DFT results

Q: What does HSE06 give for monoclinic Cs2Al2P2S (C2/m, no. 12) (+2% biaxial strain in the (001) plane)?
A: The volume is 28.8 Å³ per atom.

Q: What does MACE-MPA-0 (machine-learned potential) give for tetragonal YSi2TaS8 (I-4m2, no. 119)?
A: The stiffness matrix element C44 is 38.03 GPa, the Poisson's ratio (Voigt–Reuss–Hill average) is 0.325, the polycrystalline longitudinal sound velocity is 5.443 km/s, the polycrystalline transverse sound velocity is 2.772 km/s and the Debye temperature derived from elastic moduli is 330.5 K.